Computed values

crystal; space group; theory; Ag 4d PDOS per atom integrated over occupied states; centre of gravity of the occupied Ag 4d states with respect to the Fermi energy [eV]; Sb 5s PDOS per atom integrated over occupied states; centre of gravity of the occupied Sb 5s states with respect to the Fermi energy [eV]; Sb 5p PDOS per atom integrated over occupied states; Te 5s PDOS per atom integrated over occupied states
Ag₄Sb₃Te₈; C2/m; r2SCAN+rVV10; 9.8; -4.38; 1.9; -9.19; 2.8; 1.9